Computed values

## Na2Pb2Ge2O7 (P-3)
r2SCAN results
electron mass (in the ab plane): 0.44 m_e
electron mass (along c): 0.90 m_e

## Zr3NbN4 (R-3m)
r2SCAN results
volume: 11.7 Å³/atom

## CaY3Ir (P21/m)
r2SCAN results
mean Bader charge (Ca): 1.05 e
mean Bader charge (Y): 0.69 e
mean Bader charge (Ir): -3.12 e

## monoclinic Sr2ZnIn3 (Cm, no. 8)
r2SCAN results
volume: 28.1 Å³/atom

## Ca3CuAu3 (C2/m)
r2SCAN results
states at the Fermi level per eV per atom of its element (Ca 3d): 0.46
states at the Fermi level per eV per atom of its element (Cu 3d): 0.075
states at the Fermi level per eV per atom of its element (Au 5d): 0.049

## Hf3Pd2Si3 (Cmcm)
r2SCAN results
unscreened plasma energy of free electrons: 3.29 eV
least unscreened plasma energy over polarisations: 2.69 eV
lowest plasmon: 18.40 eV
sunlight absorbed by an opaque piece: 48 %
daylight through a 10 nm film: 24 %
width of hyperbolic range: 0.00 eV

## orthorhombic MgHf3Zn4 (Pmmm, no. 47)
r2SCAN results
remark: metallic, and in good metals electrons carry most of the heat
bulk over shear modulus: 2.43
longitudinal sound speed: 4.12 km/s
transverse sound speed: 2.12 km/s
mean sound speed: 2.38 km/s
Debye temperature: 272 K
minimum lattice thermal conductivity: 0.69 W/(m K)

## LaAg2SnGe (I4mm)
r2SCAN results
interband ε2 (3 eV): 14
interband ε2 (5 eV): 8.8